[DFT-LDA] chromium monosilicide in Pm-3m: density of electronic states g(E) within roughly 0.2 eV on either side of the Fermi level = 1.267 states/eV per atom, mean Fermi speed = 3.415 10⁵ m/s, spin polarization around the Fermi energy = -3.53 %, max. atomic spin moment ms = 0.504 μB
[rev-vdW-DF2] Cd2TeCl2 in P-3m1: incompressibility = 29 GPa